First-principles data

Q: What does optB86b-vdW give for a (001)-oriented SrPd₅Bi₂ surface (Immm) (17.2 Å film)?
A: The density of states within about 0.2 eV of the Fermi level is 0.663 states/eV per atom.

Task: estimate the HSEsol result for a (112̄0)-oriented ordered Ag₃In₀.₅Al₀.₅ surface (R3̄) (7.6 Å film).
Answer: work function 4.32 eV